Compound	Space group	System	Method	Computed E_gap [eV]	experimental value
Se	#152	(0001)-plane biaxial strain: +2.4%, cell clamped out of plane	PBE+D3(BJ)	0.54	unstrained Se (P3121): band gap = 1.85 eV (300 K)
ScInGa2O6	R3	at 3 GPa	AM05	2.91	-
Ta₅HfC₃Si₃	#8	-	PBEsol	0.00	-
Cd₃GeO₄	#8	-	r²SCAN+rVV10	0.00	-